Q: What does r2SCAN ΔSCF on r2SCAN+rVV10 geometries give for a Xe atom (bonded to 2 F) of intact adsorbed XeF2 on hydroxylated anatase TiO2(001), with 4.7 terminal OH per nm² (coverage 0.78 per nm²) (remark: not checked against measurements; the real surface's full reconstruction is left out; at best metastable, as a reacted form is lower; less sure, as electrons probably drifted into a level that the hole pulls down)?
A: The Xe 3d5/2 binding energy shift relative to Xe bonded to 2 F in gas-phase XeF2 is -1.60 eV and the final-state effect on the Xe 3d5/2 core-electron binding energy shift from Xe bonded to 2 F in gaseous XeF2 is -2.13 eV.